DFT results

We ran DFT-HSE06 on Al at the Hf position paired with a H interstitial defect in HfO$_2$ in Pca2$_1$, no. 29 (charge +1, spin 1/2, about C1 symmetry, nucleus: Hf with 7 O at 2.04 to 2.23 Å, 2.04 Å from the atom with the most spin) (remark: a lower, rearranged state exists; the electron may be partly the host's own; the isotropic part lacks core polarization) and found that its A$_{iso}$(¹⁷⁷Hf) is -26.0 MHz and its ¹⁷⁷Hf anisotropic hyperfine parameter b (A∥ = a + 2b) is 0.65 MHz.
We ran r2SCAN on HSE06 geometries on W on Hf's site next to a vacancy of Zr in HfZrO4 in Pc (polar orthorhombic phase, Hf and Zr in alternate (001) planes, charge -1, spin 1/2, about C1 symmetry, nucleus: Hf with 7 O at 2.01 to 2.29 Å, 4.18 Å from the atom with the most spin) (remark: this charge is never the stable one; the isotropic part lacks core polarization) and found that its A$_{iso}$(¹⁷⁷Hf) is 18.5 MHz and its ¹⁷⁷Hf anisotropic hyperfine parameter b (A∥ = a + 2b) is 3.15 MHz.